Calculations on sodium incorporated on the boron sublattice in c-BAs (chemical potentials referenced to the elemental phases) with HSE06 hybrid DFT (remark: not checked against measurements) yield an E_form at the VBM (q = +1) of 4.71 eV, an E_form at the VBM (q = -1) of 6.09 eV and an E_form at the VBM (q = -2) of 7.55 eV.

Calculations on the reaction Mg(HCOO)* + Cl* → Mg vacancy + MgCl(HCOO)(g) at a top Mg atom (originally bonded to 5 Cl) on MgCl2(10-14) (1.56 nm² cell) with r2SCAN+rVV10 (remark: not checked against measurements) yield an etch product desorption energy of 3.32 eV.

Calculations on the reaction Ru(tmm)(CO)3 → C7H5O3Ru* + H* (by C-H scission; Ru(tmm)(CO)3 = tricarbonyl(trimethylenemethane)ruthenium) at a full inhibitor layer of pivalic acid (bound by tBuCOOH → C5H9O2* + ½ H2; 3.8 per nm²) on pristine Ru(0001) (1.57 nm² supercell) with r2SCAN+rVV10 (remark: the inhibitors move aside, over an unknown barrier) yield a dTS(C–H), reacting atoms of 1.53 Å, a dTS(H–Ru), reacting atoms of 1.65 Å and a dTS(C–Ru), reacting atoms of 2.07 Å.

With G0W0 from r2SCAN + r2SCAN relaxation energies, we obtain for nitrogen incorporated on the oxygen sublattice in rhombohedral ZnInGaO4 in No. 160 (site 3a, first coordination shell 3 × Ga, average site–Ga distance 1.91 Å) (remark: not converged with the cell's size; the host's gap may be too narrow; the carriers probably lie mostly on the host's atoms; a doubtful quasiparticle; not checked against measurements) an E(0/+) - E_VBM of 0.65 eV.

Calculations on the reaction In-O + H2O → In-OH + H-O of one molecule with one In-O bond in In2O3 in non-crystalline form (one typical site: 2.19 Å bond, attacked In with 6 O neighbors, leaving O with 4 In neighbors, angles to the bond 98°, 106° and 108°) with PBE0-D3(BJ) on r2SCAN+rVV10 geometries (remark: a learned potential made the glass; the molecule falls apart with no barrier; the attacked bond doesn't fully break) yield a calculated Γ–Γ gap of the periodic cell in the product configuration of 2.87 eV.

Calculations on the reaction Si-O + HBr → Si-Br + H-O of one molecule with one Si-O bond in SiO2 in non-crystalline form (attack on the Si of an SiO4 unit at one 1.63 Å bond chosen for a low saddle point, leaving O shared by 2 Si with a bridging angle of 122°) with r2SCAN on r2SCAN+rVV10 geometries (remark: not checked against measurements; a learned potential made the glass) yield an E(pre-reaction complex) − E(empty glass) − E(free molecule) of -0.22 eV.

Calculations on a carbon-site vacancy in 3C-SiC (lowest-energy structure taken separately for each charge) with HSE06 hybrid DFT (remark: not checked against measurements) yield a diagonal component of the isotropic elastic dipole tensor, P11 = P22 = P33 (charge state +2, EF at VBM, positive for lattice expansion) of -0.8 eV.

With HSE06 (relaxed in HSE06), we obtain for the O-site N dopant in amorphous InGaZnO (In/Ga/Zn = 4/2/3) (site-averaged value) (remark: a learned potential made the glass; not checked against measurements, and a related check on crystals missed; the sites that gave a value needn't be typical) an incorporation energy of ½N2 into the O vacancy (initial charge +2, final charge -1, Fermi energy at the CBM, negative if exothermic) of 0.53 eV.

With a collision-limit estimate on PBE0-D3(BJ), we obtain for the gas-phase reaction Cu(allyl) → Cu + allyl (remark: not checked against measurements) a log10 of the upper limit to the high-pressure-limit rate constant (s⁻¹) at 200 °C of -2.5, a log10 of the upper limit to the high-pressure-limit rate constant (s⁻¹) at 300 °C of 0.7 and a log10 of the upper limit to the high-pressure-limit rate constant (s⁻¹) at 400 °C of 2.9.

With ωB97M-V//ωB97X-D3(BJ), we obtain for the gas-phase dissociative electron attachment e⁻ + ZnMeF → ZnMe⁻ + F (remark: not checked against measurements) a reaction threshold energy from thermochemistry at 0 K of 4.72 eV.

With LAK, we obtain for half-Heusler NiZnSb (remark: not checked against measurements) a G/A (ballistic) across (001) of 0.747 ×10¹⁵ S/m², a G/A (ballistic) across (110) of 0.736 ×10¹⁵ S/m², a G/A (ballistic) across (111) of 0.783 ×10¹⁵ S/m² and a ⟨G/A⟩ in the ballistic limit, averaged over all plane normals of 0.757 ×10¹⁵ S/m².

With PBEsol on HSE06 geometries, we obtain for a complex of lithium incorporated on the zinc sublattice and a zinc-site vacancy in ZnO (charge -2, spin 1/2, about C1 symmetry, nucleus: Zn with 4 O at 1.93 to 1.99 Å, 3.48 Å from the atom with the most spin) (remark: the isotropic part lacks core polarization) a ⁶⁷Zn isotropic hyperfine interaction A_iso of -3.21 MHz and a ⁶⁷Zn dipolar hyperfine coupling T (A∥ = a_iso + 2T) of 0.17 MHz.